rhombohedral Ca2TiRh3 (space group R-3m), +3.6% (11-20) biaxial strain
functional: PBEsol
electronic density of states near the Fermi level (within about 0.2 eV): 0.907 states/eV per atom
strain energy per atom: 27.06 meV/atom
average in-plane normal stress (+ tensile, − compressive): 6.666 GPa

trigonal AgIn2LaBi2 (space group P-3m1), constrained to the AgLi2LaBi2 lattice
functional: r2SCAN
electronic density of states near the Fermi level (within about 0.2 eV): 0.552 states/eV per atom